| formula | symmetry | theory | ΔE_mix vs. Pmc21 GaAlAs2 and Pmc21 GaAlP2 [meV atom⁻¹] |
|---|---|---|---|
| GaAlAsP | Pmc21 | GFN1-xTB (tight binding) | -27.85 |